DFT results

- tetragonal MgNb2O6 (P42/mnm, No. 136), holes: r2SCAN + spin-orbit coupling peak thermoelectric power factor per relaxation time at 300 K 5.9 ×10¹⁰ W/(m K² s), peak thermoelectric power factor per relaxation time at 600 K 15 ×10¹⁰ W/(m K² s), peak thermoelectric power factor per relaxation time at 900 K 26 ×10¹⁰ W/(m K² s)